Simulation summary

With r2SCAN, we obtain for SiO2 (silica) (P41212) (low-cristobalite structure, pulled along [100], all other stress components zero) a Young's modulus E in the linear elastic regime of 59 GPa.
Calculations on an O atom (bonded to 2 In and 1 Ga; 2.29 Å from the defect) at an O vacancy holding two H (charge 0; as two H on metals; the missing O was bonded to 3 In and 1 Ga; nearest metals In at 1.9 Å, In at 2.1 Å, Ga at 2.4 Å, In at 2.5 Å and In at 3.9 Å) in amorphous In-Ga oxide (In:Ga = 1:1) with r2SCAN (remark: not checked against measurements; a learned potential made the glass; with the core hole its sign may differ) yield an O 1s binding energy shift in the initial-state approximation, relative to the O mean in the pristine film of 0.12 eV and an initial-state O 1s core-level shift (CLS) from the same atom's binding energy in the pristine structure of 0.25 eV.
Calculations on a metal with a share of the trapped electrons at interstitial H (charge -1; with two electrons trapped on metals) in amorphous In-Zn oxide (In:Zn = 5:1) with LAK ΔSCF on r²SCAN geometries (remark: not checked against measurements; a learned potential made the glass; without the cell's charged background, about 0.2 eV higher per unit of positive charge; most sites may ionize in a larger cell; some sites aren't minima in HSE06; most sites include a lasting rearrangement of the glass; most sites are probably less stable than at charge +1) yield an average In 3d chemical shift at 44 indium sites from the mean indium binding energy in the defect-free film of -0.39 eV, a lowest In 3d chemical shift from the mean indium binding energy in the defect-free film (44 sites where the atom is indium) of -0.87 eV, an In 3d chemical shift with respect to the average In 3d binding energy in the defect-free film, highest of 44 sites where that atom is indium of 0.08 eV, a mean In 3d binding energy of the 13 sites bound to 3 O minus that of all In atoms in the defect-free film of -0.33 eV, a mean In 3d binding energy of the 17 sites bound to 4 O minus that of all In atoms in the defect-free film of -0.42 eV and a mean In 3d binding energy of the 14 sites bound to 5 O minus that of all In atoms in the defect-free film of -0.41 eV.
Calculations on the aqueous cleavage of the Si-Sb bond of SiH2(OH)-SbH2 (a cluster model of antimony-doped silicon) by NH2O⁻ (3 further explicit waters, etchant at 1 mol/L, associative path) with PBE0-D3(BJ)/SMD//B3LYP-D4 (remark: this method missed its lab check) yield a ΔG of the reactant complex vs. separated reactants (25 °C) of -20.6 kJ mol⁻¹, a Gibbs free energy of the first transition state (Si-O bond formation) relative to the separated reactants at 25 °C of 16.6 kJ mol⁻¹, a free energy of intermediate 1 (adduct) at 25 °C with respect to the separated reactants of -22.1 kJ mol⁻¹, a ΔG_TS2 relative to the free reactants (Si-Sb breaking, T = 25 °C) of -10.6 kJ mol⁻¹, a ΔG of the second intermediate vs. separated reactants (bond broken, new group bound to the center, 25 °C) of -39.6 kJ mol⁻¹ and a Gibbs free energy of TS3 (H transfer) relative to the separated reactants at 25 °C of -14.0 kJ mol⁻¹.
With PW6B95-D3(BJ)//ωB97X-D3(BJ), we obtain for the gas-phase oxygen transfer CoCl2 + N2O → CoOCl2 + N2 (remark: the same calculation in ωB97M-V missed its lab check on transition metals' reaction enthalpies) a ΔrH(298 K) of 44.4 kJ mol⁻¹.
Calculations on an In atom (bonded to 6 O; 3.06 Å from the defect) at interstitial H (charge +1; as a hydroxyl; nearest metals Ga at 2.5 Å, In at 2.6 Å, In at 2.9 Å, In at 3.0 Å and In at 3.1 Å) in amorphous indium-gallium oxide (3:1 In:Ga) with HSE06 on r²SCAN geometries (remark: such values missed their lab check, which had only other elements; a learned potential made the glass) yield a ¹¹⁵In quadrupolar coupling constant C_Q of 114 MHz.
Calculations on Sr on Hf's site in HfZrO4 (Pc) (net spin 0 μB at charge 0 and 1 μB at charge -1) with DD-r²SCAN (remark: a lower electronic state was found; one charge is never the lowest (negative U); the host also self-traps holes; such barriers missed their lab check, and real ones can be far lower) yield a height of the crossing point above the initial-state minimum in the configuration coordinate diagram, hole capture at q = -1 of 0.21 eV.
With r²SCAN+rVV10, we obtain for the reaction La-O + NH3 → La-NH2 + H-O of one molecule with one La-O bond in amorphous La2O3 (at one 3.6 Å bond picked for a low transition state and for a low product, with the attacked La bonded to 6 O, and the leaving O to 4 La at angles of 75°, 89°, 133° and 148° to the bond, in the product) (remark: a learned potential made the glass; other bonds change too; the molecule falls apart with no barrier; the attacked bond doesn't fully break) an atoms-in-molecules (AIM) charge on the La undergoing attack of 2.10 e, a net atomic charge of the leaving O from Bader analysis of -1.38 e, a Bader charge of the nitrogen from the molecule of -1.37 e and an atoms-in-molecules (AIM) net charge of the transferred hydrogen of 0.59 e.
Calculations on a Co interstitial defect (Co(i)) in zinc-blende boron phosphide (defect charge +1, spin moment 2 μB, phonon-electron scattering not included) with r²SCAN + T-matrix and Boltzmann transport (remark: this method missed its lab check on dopants that give free carriers; leaves out scattering by the defect's spin or reorientation) yield a lattice thermal conductivity at 300 K for a defect concentration of 1 × 10¹⁷ cm⁻³ of 469 W m-1 K-1, a phonon thermal conductivity at 300 K and a defect density of 1 × 10¹⁸ cm⁻³ of 445 W m-1 K-1, a 300 K lattice thermal conductivity at a defect density of 1E19 cm-3 of 345 W m-1 K-1, a κL at 300 K with 1 × 10²⁰ defects/cm³ of 178 W m-1 K-1 and a κ_lat(300 K) at a defect concentration of 1×10²¹ cm⁻³ of 61.2 W m-1 K-1.
With HSE06 on r²SCAN geometries, we obtain for an O atom (bonded to 1 In and 2 Ga at 1.86 to 2.11 Å) (the lower in coupling of 2 such) in amorphous indium-gallium oxide (1:5 In:Ga) (undefected host, quenched structure no. 4) (remark: such values missed their lab check; a learned potential made the glass) an oxygen-17 quadrupolar coupling C_Q of 4.25 MHz.
Calculations on NiGe (Pnma) (MnP-type structure, axes b < a < c, in tension along [001], other stresses relaxed) with r2SCAN yield a d_min(Ni–Ni) at peak stress (neighbor pairs of the unstrained lattice) of 2.64 Å, a max. Ni-Ni interatomic distance at max. stress (zero-strain neighbor list) of 3.12 Å, a d_min(Ni–Ge) at peak stress (neighbor pairs of the unstrained lattice) of 2.36 Å and a length of the longest original Ni–Ge bond at the stress maximum of 2.52 Å.
Calculations on polar orthorhombic (Pca21) Hf0.75Zr0.25O2 with Ga on 6.25% of the cation sites and compensating vacancies on 1.56% of the O sites (stress-free, one quasi-random Hf23Zr7Ga2O63 cell, uniform polarization reversal with oxygen crossing the cation planes, through Pbcm) with LDA (remark: not checked against measurements) yield a polarisation switching barrier of 141.7 meV per formula unit, an end-point energy difference of the switching path (final minus initial) at fixed dopant arrangement of 5.2 meV per formula unit and a ferroelectric polarization Ps along c, half of the total reversal 2P_s of 70.1 μC cm⁻².